Computed values

* fluorinated alpha-Al2O3(0001), 10.2 F/nm², ligand transfer F* + AlCl(CH3)2 → CH3* + AlFCl(CH3), which hands CH3 to a top Al atom (originally bonded to 2 O and 2 F), surface area of 1.37 nm² per cell: r2SCAN+rVV10 (remark: not checked against measurements; the starting site has a lower form) adsorption energy before reaction (negative if bound) -1.66 eV, reaction energy (from the separated reactants to the separated products) -0.27 eV, reaction energy (from the separated reactants to the adsorbed products, before desorption) -1.47 eV, desorption energy of the gaseous product 1.19 eV
* beta-Si3N4 (space group P63/m), P on N's site, on the N site with 3 Si neighbours at a mean 1.73 Å, net spin 0 μB at charge +2 and 1 μB at charge +1: r2SCAN + one-dimensional multiphonon theory with HSE06 coupling (remark: one charge is never the lowest (negative U); other routes probably dominate; depends on where the coupling is taken; such values missed their lab check badly, and real capture can be far faster) direct multiphonon capture cross-section at 300 K (electron capture at charge +2) 2.1e-20 cm²
* InGaZnO4 in a low-density amorphous state at 5.53 g/cm³, O atom (neighbours Ga at 1.90 Å (which has 5 O), In at 2.25 Å (6 O), In at 2.25 Å (6 O), In at 2.32 Å (5 O)), pristine structure from quench run 1, 1 eV line broadening, absolute energy scale set by the measured peak of ZnO: r2SCAN with a full core hole (remark: not checked against measurements; a learned potential made the glass) peak cross-section of the O K-edge absorption (1st of 4 peaks) 0.79 Mb, peak cross-section of the O K-edge absorption (2nd of 4 peaks) 0.87 Mb, peak cross-section of the O K-edge absorption (3rd of 4 peaks) 0.78 Mb, peak cross-section of the O K-edge absorption (4th of 4 peaks) 0.55 Mb
* elementary step OBO* + * → BO* + O* on Ir(211): optB88-vdW//rev-vdW-DF2 (remark: the same calculation in rev-vdW-DF2 missed its lab check; the barrier may be too low, as DFT didn't follow the whole path) activation barrier from the adsorbed reactant 1.17 eV
* Br atom transfer from adsorbed SiBr2Cl2 to the Si-terminated C54-TiSi2(111) surface, leaving SiBrCl2*: rev-vdW-DF2 (remark: this method missed its lab check) activation barrier from the adsorbed reactant 0.40 eV, energy of the transition state relative to the gas-phase reactant -0.05 eV
* Ni2CaSi2 (space group I4/mmm, #139): DFT (r2SCAN) (remark: not checked against measurements) electron-phonon coupling constant λ 0.340, transport electron-phonon coupling constant λ_tr (along a) 0.398, transport electron-phonon coupling constant λ_tr (along c) 0.337, logarithmic average phonon energy ω_log 20.6 meV
* insertion reaction SiF4 + SiCl2 → SiCl2FSiF3 in the gas phase: ωB97X-D3(BJ) Hirshfeld charge on the less positive Si at the reaction site in the product 0.35 e, Hirshfeld charge on the more positive Si at the reaction site in the product 0.50 e
* a free-standing (-101) film of 7 cation layers cut from monoclinic (P21/c) ZrO2, bare: r2SCAN+rVV10 (remark: not checked against measurements) mean bond length of O bound to 2 cations (at the surface) 2.00 Å, mean Bader charge of O bound to 2 cations (at the surface) -1.29 e, mean bond length of O bound to 3 cations (at the surface) 2.11 Å, mean Bader charge of O bound to 3 cations (at the surface) -1.31 e
* non-crystalline Ta2O5 with 4.7 surface OH groups per square nanometer, reaction O-H* + MoO2Cl2 → O-MoOCl2(OH)* at a full inhibitor layer of butylphosphonic acid (bound by BuPO3H2 + OH* → PC4H10O3* + H2O; 4.7 per nm²), less one molecule per cell,, A = 1.27 nm² per cell: optB88-vdW//r2SCAN+rVV10 (remark: not checked against measurements; a surface atom is drawn up, over an unknown barrier; one patch of a glass that a learned potential made; the reference layer relaxed to a lower form; the slab has a lower form) reaction energy (from the separated reactants to the adsorbed products) -0.09 eV
* non-crystalline SiO2 with 4.1 surface OH groups per square nanometer, inhibitor layer of (diethylamino)trimethylsilane (bound by SiMe3(NEt2) + H* → SiC3H9* + C4H11N), A = 1.45 nm² per cell: ωB97M-V//r2SCAN+rVV10 (remark: r2SCAN+rVV10 missed its lab check on layers' densities and losses; one patch of a glass that a learned potential made; the slab has a lower form) reaction energy per added molecule (from 0 to 0.7 per nm²) -1.09 eV, reaction energy per added molecule (from 0.7 to 1.4 per nm²) -1.11 eV, reaction energy per added molecule (from 1.4 to 2.1 per nm²) -0.88 eV, reaction energy per added molecule (from 2.1 to 2.8 per nm²) -0.76 eV, reaction energy per added molecule (from 2.8 to 3.4 per nm²) -0.67 eV
* elementary step BHOC(CH3)(CHC(CH3)(O))(ads) → acac(ads) + BH(ads) on the Ru(10-15) surface, acac: acetylacetonate: harmonic transition-state theory on rev-vdW-DF2 (remark: this method missed its lab check on barriers) log10 of the forward rate constant in s⁻¹ (200 °C) 7.2, log10 of the forward rate constant in s⁻¹ (300 °C) 8.3, log10 of the forward rate constant in s⁻¹ (400 °C) 9.1, log10 of the backward rate constant in s⁻¹ (300 °C, per site at unit coverages) 6.4
* the aqueous cleavage of the Si-O bond of Si(OH)F2-OH by H3PO4, 3 further explicit waters, etchant at 1 mol/L, associative path: r2SCAN-D4/SMD//B3LYP-D4 (remark: this method missed its lab check; in ωB97M-V/SMD it lies below a neighboring minimum, so is no barrier from that side) Gibbs energy of the second transition state relative to the separated reactants (H transfer, 25 °C) 11.8 kJ/mol
* monoclinic HfO2, H-for-O substitution, threefold-coordinated O site, charge state -1, H displaced off-site on relaxation: DFT (r2SCAN) distance from H to Hf (the nearest Hf among the neighbors of H and of its starting site) 2.02 Å, stretching force constant between H and Hf (the nearest Hf among the neighbors of H and of its starting site) 2.6 eV/Å², distance from H to Hf (the 2nd nearest Hf among the neighbors of H and of its starting site) 2.12 Å, stretching force constant between H and Hf (the 2nd nearest Hf among the neighbors of H and of its starting site) 1.4 eV/Å², distance from H to Hf (the 3rd nearest Hf among the neighbors of H and of its starting site) 2.13 Å, stretching force constant between H and Hf (the 3rd nearest Hf among the neighbors of H and of its starting site) 0.6 eV/Å²
* NH3 on the clean rutile SnO2(110) surface, intact molecule, surface coverage 0.78 nm^-2: RPBE-D3//r2SCAN+rVV10 (remark: depends on the slab's thickness) adsorption energy (negative if bound) -1.58 eV
* an isolated pair of neutral Sc and Y atoms, lowest electronic state found, relative to the separate atoms: scalar-relativistic ωB97M-V (remark: not checked against measurements) interaction energy (0.25 Å apart) 8718.3 eV, interaction energy (0.3 Å apart) 5747.4 eV, interaction energy (0.35 Å apart) 3994.1 eV, interaction energy (0.4 Å apart) 2747.6 eV, interaction energy (0.45 Å apart) 1952.1 eV, interaction energy (0.5 Å apart) 1434.9 eV
* GaN (space group P63mc), ordered alloy with Fe on 1 of 8 Ga sites, wurtzite structure, neutral Ga7FeN8 cell of symmetry P3m1, in tension along [0001], other stresses relaxed: DFT (r2SCAN) strain energy (at 13.9% tensile strain) 199.1 meV/atom, strain energy (at 15% tensile strain) 224.1 meV/atom, strain energy (at 15.6% tensile strain) 238.5 meV/atom, strain energy (at 16.2% tensile strain) 252.7 meV/atom, strain energy (at 17.5% tensile strain) 279.0 meV/atom
* Ba:ZrO2 in the antipolar Pbca phase, 3.12 cation% Ba, with compensating V_O on 1.56% of O sites, film constrained in plane to the (111) net of the polar phase, biaxially strained by 0%, own lowest-energy orientation, alloy modeled by one Zr31BaO63 SQS: r2SCAN+rVV10 effective coordination number of Ba 7.2, mean bond length of Ba 2.619 Å, effective coordination number of Zr 6.7, mean bond length of Zr 2.148 Å, effective coordination number of O 3.3, mean bond length of O 2.147 Å
* HF/Ge(100) at a coverage of 0.8 HF per nm², starting from the clean p(2×2) buckled-dimer surface, surface area of 1.28 nm² per cell: r2SCAN+rVV10 (remark: this method missed its lab check on level shifts) highest occupied level of the slab (relative to vacuum) -5.28 eV, lowest unoccupied level of the slab (relative to vacuum) -4.77 eV
* bare Si(100), with buckled dimers (p(2×2)), Ti atom (in I3Ti; bonded to 3 I, and to 3 Si of the surface) of reacted TiI4 (split into I3Ti (on Si) and I (on Si)), coverage 0.85 per nm²: r2SCAN ΔSCF on r2SCAN+rVV10 geometries (remark: not checked against measurements; other products may be lower; less sure, as electrons probably drifted into a level that the hole pulls down; less sure for a transition metal in a compound) core-level Ti 2p3/2 binding-energy shift (relative to Ti bonded to 4 I in gaseous titanium tetraiodide) -3.00 eV, final-state (screening) part of the Ti 2p3/2 shift (relative to Ti bonded to 4 I in gaseous titanium tetraiodide) -2.29 eV
* MoBr4 + CH3 → MoBr3 + CH3Br (abstraction, gas phase): PW6B95-D3(BJ)//ωB97X-D3(BJ) (remark: the same calculation in ωB97M-V missed its lab check on transition metals' reaction enthalpies) reaction enthalpy at 298 K -9.9 kJ/mol
* Y-O bond breaking by HF(aq) plus H3O⁺(aq) in Y2O3 modeled as an YF2(H2O)-OY(OH)2(H2O) cluster, 3 extra explicit H2O, [preassociated etchant] = 1 M, via initial coordination of the entering group to the metal: ωB97M-V/SMD//B3LYP-D4 (remark: this method missed its lab check; the change with temperature is unreliable; the metal has fewer neighbors than in many solids, so may react far more easily than its film; the metal may hold too few waters; ωB97M-V's barriers on metals are below measured ones; forms with a further bridge, which can be much lower, were left out) Gibbs energy barrier at 80 °C (largest rise from the reactants or any minimum reached first) 44.2 kJ/mol, log10 of the Eyring rate per bond in s⁻¹ (80 °C, 1 mol/L of preassociated etchant) 6.3
* adsorbate-free W(110), Cl atom (in Cl2Ti; bonded to Ti, and to W of the surface; one of 2 alike) of reacted TiCl4 (split into Cl2Ti (on W) and 2 × Cl (on W)), adsorbate coverage of 0.88 per nm²: PBEsol ΔSCF on r2SCAN+rVV10 geometries (remark: its lab check passed, but had no case like this; other products may be lower) core-level Cl 2p3/2 binding energy (from the Fermi level, calibrated to one measured line) 199.02 eV
* the gas-phase dissociative electron attachment e⁻ + SiCl2(NiPr2) → SiCl(NiPr2) + Cl⁻: PBE0-D3(BJ)//ωB97X-D3(BJ) (remark: not checked against measurements) thermochemical threshold energy at 0 K -0.65 eV
* wurtzite ZnO (space group P6_3mc, #186), Hf-for-Zn substitution, in the q = +2 charge state: hybrid DFT (HSE06) distance from Hf to O (the 3 nearest O) 1.96 Å, stretching force constant between Hf and O (the 3 nearest O) 18.0 eV/Å², distance from Hf to O (the 4th nearest O) 1.96 Å, stretching force constant between Hf and O (the 4th nearest O) 17.1 eV/Å²